TaCuNa2Se4 (C2/c) by DFT (r2SCAN) → net moment 0.0 μB/atom
TiIr2 (I41/amd) by DFT (r2SCAN) → net moment 0.0 μB/atom